According to DFT (PBEsol), rock salt Al0.75Sc0.25N with compensating vacancies on 2.08% of the cation sites and compensating vacancies on 2.08% of the N sites (stress-free, one quasi-random Al35Sc12N47 cell) has a lattice constant a of 4.178 Å.
According to RPBE on rescaled r2SCAN geometries, an isolated [0001] nanowire with a diameter of 0.42 nm, made of trigonal Ni2Al3 (P-3m1, No. 164) (longitudinal transport at 300 K, one 5-atom Al3Ni2 unit per period) (remark: not checked against measurements; run without spin, though it may be magnetic) has a ballistic conductance (Fermi level shifted by -0.2 eV) of 1.91 G₀, a ballistic conductance (Fermi level shifted by -0.1 eV) of 2.01 G₀, a ballistic conductance (Fermi level shifted by +0.1 eV) of 2.96 G₀ and a ballistic conductance (Fermi level shifted by +0.2 eV) of 2.81 G₀.
According to DFT (r2SCAN), Sn on Hf's site next to interstitial Li in monoclinic HfO2 (P21/c) (charge -1) (remark: such values missed their lab check, which had only other elements) has an initial-state Hf 4f binding-energy shift from the perfect crystal (one atom 2.8 Å from the defect's centre) of -0.27 eV, an initial-state Hf 4f binding-energy shift from the perfect crystal (mean over 2 atoms 3.0 Å from the defect's centre) of -0.29 eV, an initial-state Hf 4f binding-energy shift from the perfect crystal (one atom 4.1 Å from the defect's centre) of -0.09 eV and an initial-state Hf 4f binding-energy shift from the perfect crystal (one atom 4.3 Å from the defect's centre) of -0.31 eV.
At the PBEsol on HSE06 geometries level, Zn on Ga's site next to Zn on Ga's site in wurtzite GaN (P63mc) (charge 0, spin 1, about Cs symmetry, nucleus: N with 3 Ga at 1.92 to 1.94 Å and 1 Zn at 2.02 Å, 3.21 Å from the atom with the most spin, mean of 2 alike) (remark: probably depends on the cell's size) shows an isotropic ¹⁴N hyperfine coupling a of 3.23 MHz, an axial ¹⁴N hyperfine coupling b (A∥ = a + 2b) of 2.42 MHz and a net spin on the atom (in its Voronoi cell) of 0.127 electrons.
At the DFT (r2SCAN) level, ZnSe (F-43m) at 6.25% N occupancy of the Se site (1.4×10²¹ N atoms per cm³) (periodic dopants in charge state q = 0, undoped lattice parameters from r2SCAN, w/o SOC) (remark: not checked against measurements) shows a shift of the valence band edge on doping (aligned at the host's cores) of 0.027 eV, a spectral weight kept by the valence band edge of 92 %, a share of the valence band edge on N of 5.4 %, a shift of the conduction band edge on doping (aligned at the host's cores) of -0.221 eV, a spectral weight kept by the conduction band edge of 93 % and a share of the conduction band edge on N of 4.5 %.
According to DFT (r2SCAN), an O atom (bonded to 1 Ga and 3 Zn; 3.86 Å from the defect) at an O vacancy holding one H (charge +1; as H on metal; the missing O was bonded to 2 Ga and 1 Zn; nearest metals Zn at 1.9 Å, Ga at 2.0 Å, Ga at 2.4 Å, Zn at 3.2 Å and Ga at 3.3 Å) in amorphous gallium zinc oxide with an atomic Ga:Zn ratio of 1:2 (remark: not checked against measurements; a learned potential made the glass; without the cell's charged background, about 0.2 eV higher per unit of positive charge; with the core hole its sign may differ) has an initial-state O 1s binding-energy shift (relative to its element's mean in the defect-free film) of -0.59 eV and an initial-state O 1s binding-energy shift (relative to the same atom without the defect) of 0.11 eV.
According to rev-vdW-DF2, cleavage of ZrF4* into ZrF3* + F* on a D0₂₃ ZrAl3(110) slab terminated by Al (remark: this method puts whole depositions too far uphill) has a reaction energy (each species adsorbed separately) of 0.73 eV.
At the rev-vdW-DF2 level, atomic Cl adsorbed on Al/Co-terminated CoAl(110) precovered with 14.3 Al per nm² (0.91 nm² surface supercell) shows a net Bader charge on the adsorbate of -0.82 e, a work function change on adsorption of 0.89 eV and a highest harmonic wavenumber of the adsorbate of 318 cm-1.
At the DFT (PBEsol) level, the band of the Ru-F stretch of F bonded to Mo and Ru (mixed with the antisymmetric Mo-F stretch of F bonded to Mo and Ru; 3 modes per cell) at the reacting site after the step MoF6 → MoF5* + F* on bare Ru(0001) (1.0 nm² cell) (remark: such values missed their lab check in r2SCAN+rVV10; the product may have lower forms) shows a harmonic wavenumber (intensity-weighted mean) of 343 cm-1.
According to DFT (r2SCAN), substitutional Si on the Ga site near the interface of Al2SiO5 on GaN(0001) (distance from interface 1 3.5 Å, within GaN, (0001) Ga-face in contact with Al2SiO5) (remark: one site in one model; shallow levels aren't counted) has a stable charge across the gap of GaN of 1 e.
At the DFT (r2SCAN) level, Br migration by the interstitial mechanism in WC (P-6m2) (at rest Br takes a site of C and pushes that atom out, at the highest saddle for diffusion within the (001) plane, Br next to 3 C and 6 W, host C displaced off the lattice sites) (remark: rough, from a coarse k-mesh) shows a relaxation volume of 21.7 Å³.
According to RPBE on rescaled r2SCAN geometries, the V_Au–Ar complex in cubic AuAl2 (gold dialuminide) (Fm-3m, No. 225) (Ar coordinated by 8 Al) (remark: not checked against measurements) has a binding energy of interstitial Ar to the vacancy (positive if they attract, without zero-point energy) of 1.94 eV and a binding energy of interstitial Ar to the vacancy (positive if they attract, with zero-point energy from r2SCAN) of 1.95 eV.
At the G0W0@ωB97X-D3(BJ)//ωB97X-D3(BJ) level, gaseous Si(OMe)3(OtBu) (name: (tert-butoxy)trimethoxysilane) shows a binding energy of occupied level 13 (counted from the highest, with levels of like energy grouped) of 15.4 eV, a binding energy of occupied level 14 (counted from the highest, with levels of like energy grouped) of 15.6 eV, a binding energy of occupied level 15 (counted from the highest, with levels of like energy grouped) of 15.8 eV, a binding energy of occupied level 16 (counted from the highest, with levels of like energy grouped) of 16.3 eV, a binding energy of occupied level 17 (counted from the highest, with levels of like energy grouped) of 16.6 eV and a binding energy of occupied level 18 (counted from the highest, with levels of like energy grouped) of 17.6 eV.
At the r2SCAN on HSE06 geometries level, substitutional Rh on the Al site (RhAl) in sapphire (aluminum(III) oxide) (charge state +1, total spin 1/2, approximate point group C1) shows a net spin on all the Al atoms of 0.01 electrons, a net spin on all the O atoms of 0.33 electrons and a net spin on all the Rh atoms of 0.66 electrons.
According to DFT (r2SCAN), an O atom (bonded to 1 Ga and 2 Zn at 1.81 to 1.95 Å) in amorphous Ga-Zn oxide (Ga:Zn = 5:1) (defect-free, quenched sample 4) (remark: such values missed their lab check; a learned potential made the glass) has a quadrupole coupling C_Q of ¹⁷O of 5.18 MHz and a field-gradient asymmetry η of 0.51.
According to RPBE at r2SCAN's lattice, substitutional Al on the Y site neighboring substitutional N on the O site (AlY–NO) in bixbyite yttrium sesquioxide (charge +3, C1 symmetry, local vibrational mode: the 3rd highest of 6) (remark: its lab check passed, but had no case like this) has a harmonic wavenumber of 694 cm-1.
At the r2SCAN with a full core hole level, an O atom (neighbours Zn at 1.96 Å (which has 4 O), In at 2.12 Å (6 O), In at 2.22 Å (6 O), In at 2.32 Å (5 O); 2.15 Å from the defect) at an O vacancy (charge 0; the missing O was bonded to 3 In and 1 Zn; nearest metals In at 1.8 Å, Zn at 2.1 Å, In at 2.3 Å, In at 2.3 Å and Ga at 3.3 Å) in amorphous indium gallium zinc oxide with an atomic ratio of In:Ga:Zn = 2:1:1 (1 eV broadening, energies calibrated against the measured ZnO peak) (remark: not checked against measurements; a learned potential made the glass) shows a peak cross-section of the O K-edge absorption (1st of 3 peaks) of 0.93 Mb, a peak cross-section of the O K-edge absorption (2nd of 3 peaks) of 0.68 Mb and a peak cross-section of the O K-edge absorption (3rd of 3 peaks) of 0.41 Mb.
According to r2SCAN ΔSCF on r2SCAN+rVV10 geometries, a surface Ag atom (bonded to 9 Ag, and to C of the adsorbate; 0.2 Å above the adsorbate-free surface's top heavy atom) beside the adsorbed product of the step AlMe3 → AlMe2* + Me* on clean Ag(111) (0.87 nm⁻² coverage) (remark: its lab check passed, but had no case like this; the product may have lower forms) has a core-level Ag 3d5/2 binding energy (from the Fermi level, calibrated to one measured line) of 368.11 eV, a core-level Ag 3d5/2 binding-energy shift (relative to the substrate's own line) of -0.20 eV, an initial-state part of the Ag 3d5/2 shift (relative to the substrate's own line) of 0.04 eV and a final-state (screening) part of the Ag 3d5/2 shift (relative to the substrate's own line) of -0.24 eV.
According to r2SCAN + one-dimensional multiphonon theory with HSE06 coupling, substitutional Be on the Si site neighboring substitutional Ti on the Si site (BeSi–TiSi) in 4H-carborundum (hk configuration on Si sites, total magnetic moment 1 μ_B for q = -1 and 0 μ_B for q = -2) (remark: such values missed their lab check badly, and real capture can be far faster) has a direct multiphonon capture cross-section at 300 K (electron capture at charge -1) of 5.9e-22 cm².
According to RPBE on rescaled r2SCAN geometries, a self-supporting film (orientation (010), thickness 0.77 nm) of orthorhombic RhSi (rhodium monosilicide) (Pnma, No. 62) (number of atomic layers N = 5) (remark: not checked against measurements) has an excess energy over the bulk crystal (0 K) of 0.349 eV/atom and an excess energy per nominal surface area (0 K) of 1.55 J/m².
According to ωB97M-V/SMD//B3LYP-D4, the third transition state in the aqueous cleavage of the Zr-O bond of ZrF3-OZr(OH)3 (a cluster model of ZrO2) by HF (3 further explicit waters, etchant at 1 mol/L, a path on which the metal first binds the new group; at this point: Zr-O breaks) has a Zr-O Wiberg bond order (bond to the leaving group) of 0.06, an intrinsic atomic orbital charge on the central Zr of 1.94 e and an intrinsic atomic orbital charge on the leaving O of -0.84 e.
At the r2SCAN+rVV10 level, wurtzite ZnS with Mg on 41.7% of the cation sites (stress-free, one quasi-random Zn28Mg20S48 cell) shows a density of 3.231 g/cm³, an effective polar phonon frequency (perpendicular to c) of 305 cm-1 and an effective polar phonon frequency (along c) of 299 cm-1.
According to r2SCAN with half a core hole, an O atom (neighbours In at 2.06 Å (which has 4 O), In at 2.13 Å (6 O), In at 2.13 Å (6 O), In at 2.46 Å (6 O)) in amorphous indium zinc oxide with an atomic In:Zn ratio of 5:1 (melt-quench model no. 5, without defects, 1 eV smearing, energy calibration from the experimental ZnO peak position) (remark: such values missed their lab check; a learned potential made the glass) has an onset of the O K-edge absorption (where the cross-section reaches 0.25 Mb) of 531.00 eV, a centroid of the O K-edge absorption (over 528 to 548 eV) of 538.57 eV, a peak energy of the O K-edge absorption (1st of 2 peaks) of 534.1 eV and a peak energy of the O K-edge absorption (2nd of 2 peaks) of 539.4 eV.
At the DFT (r2SCAN) level, interstitial O near the interface of amorphous HfO2 on amorphous InGaZn4O7 (4.0 Å into the amorphous InGaZn4O7 from interface 2, bonded to 1 O at charge +2, bonded to 4 Zn at charge -2) (remark: one site in one model; not converged with the cell's size; the same calculation in HSE06 missed its lab check) shows an effective correlation energy U (charge +1) of 0.06 eV and an effective correlation energy U (charge 0) of 0.46 eV.
According to DFT (r2SCAN), the Pd vacancy on Si-terminated MnP-type PdSi(011) (ideal cut, lowest-energy termination) (remark: this method missed its lab check on pure metals' adatoms; its lowest form is Si vacancy plus Si on Pd's site; a lower path may exist; this ideal face wouldn't be stable in equilibrium) has a migration barrier (along [100]) of 1.18 eV, an activation energy of diffusion, formation plus migration (along [100], stoichiometric crystal at 300 °C) of 1.42 eV, a saddle-point energy relative to the unreconstructed defect (along [100]) of 0.96 eV, a migration barrier (across [100]) of 0.99 eV, an activation energy of diffusion, formation plus migration (across [100], stoichiometric crystal at 300 °C) of 1.23 eV and a saddle-point energy relative to the unreconstructed defect (across [100]) of 0.77 eV.
At the PBEsol (partly with r2SCAN force constants) + T-matrix and Boltzmann transport level, substitutional Cu on the Sn site (CuSn) in rutile tin(IV) oxide (P42/mnm, No. 136) (1 × 10^20 defects per cm^3, each with charge -1 and 2 unpaired electrons, no scattering by free carriers, mean over crystal directions) (remark: the same calculation in r2SCAN missed its lab check on dopants that give free carriers; the defect's scattering is probably a little low; leaves out scattering by the defect's spin or reorientation) shows a lattice thermal conductivity at 300 K (with only the defect's force-constant change) of 32.7 W/(m K).
At the harmonic transition-state theory on rev-vdW-DF2 level, the reaction SiH3Cl* → SiH2Cl* + H* on Si-terminated CoSi2(111) precovered with 2.7 Me-amd per nm² (1.49 nm² cell, Me-amd: N,N'-dimethylacetamidinate) (remark: this method missed its lab check on clean surfaces' barriers; the layer has a lower arrangement that the search missed; DFT didn't follow the whole path) shows a log10 of the forward rate constant in s⁻¹ (200 °C) of 9.5, a log10 of the forward rate constant in s⁻¹ (300 °C) of 10.0 and a log10 of the forward rate constant in s⁻¹ (400 °C) of 10.3.
At the RPBE//rev-vdW-DF2 level, Hf(CH3O) bound to the Si-terminated (210) face of HfSi (unit cell with b < c < a) (remark: the same calculation in rev-vdW-DF2 missed its lab check) shows a formation energy (against Hf(s), CH4(g), H2O(g) and H2(g)) of 0.83 eV.
According to HSE06 on r2SCAN geometries, an O atom (neighbours Zn at 1.88 Å (which has 4 O), Zn at 1.89 Å (4 O), Zn at 1.92 Å (3 O), Zn at 2.37 Å (4 O); 2.66 Å from the defect) at interstitial H (charge -1; as H on metal; nearest metals Zn at 1.7 Å, Zn at 1.7 Å, Zn at 3.1 Å, Zn at 3.1 Å and Zn at 3.3 Å) in amorphous In-Ga-Zn oxide (In:Ga:Zn = 1:3:6) (remark: such values missed their lab check; a learned potential made the glass; usually not the lowest form at this charge) has a quadrupole coupling C_Q of ¹⁷O of 2.37 MHz and a field-gradient asymmetry η of 0.34.
At the DFT (r2SCAN) level, a Ga atom (with a share of the trapped electrons; neighbours O at 1.87, 1.89 and 1.91 Å; nearest metal Ga at 2.42 Å; 1.74 Å from the defect) at an O vacancy holding one H (charge -1; as H on metal; the missing O was bonded to 3 Ga; nearest metals Ga at 1.5 Å, Ga at 1.7 Å, Ga at 2.1 Å, Zn at 3.6 Å and Ga at 3.6 Å) in amorphous gallium zinc oxide with an atomic Ga:Zn ratio of 2:1 (remark: a learned potential made the glass; metals trap two of the electrons) shows a gain of s electrons in the atom's sphere (relative to the same atom without the defect) of 0.11.
According to transition-state theory on HSE06-D3(BJ)//r2SCAN+rVV10, the etch step PF3(g) → F (on 1 Ti) + PF2 (on 1 O and 1 Ti) (PF3 breaking its P-F bond) on tetragonal SrTiO3(001) exposing a bare TiO2 surface plane (surface unit cell of 1.21 nm²) (remark: not checked against measurements) has a log10 of the rate of crossing the barrier in s⁻¹ (from the gas at 1 Torr, per free site, 600 °C) of 4.2.
According to PBE0-D3(BJ)//ωB97X-D3(BJ), the gas-phase ion-pair formation e⁻ + Se(NMe2)(OH) → Se(OH)⁻ + NMe2⁺ (rearranged) + e⁻ (remark: not checked against measurements) has a thermochemical threshold energy at 0 K of 6.39 eV.